First-principles data

Q: What does PET-OMat-S (machine-learned potential) give for SrMg2Y (Fm-3m)?
A: The minimum optical phonon frequency ω_min at the Γ point (imaginary modes negative) is 111.1 cm^-1.

Q: What does r²SCAN give for orthorhombic Li₂NaSe₃S₆ (Imm2, No. 44)?
A: The crystallographic density D_x is 2.909 g/cm3, the avg. NN distance r_NN is 2.297 Å, the a-axis lattice constant is 6.883 Å, the length of lattice vector b is 10.57 Å, the unit-cell parameter c is 7.315 Å and the mean shortest distance from Se to any other atom is 2.138 Å.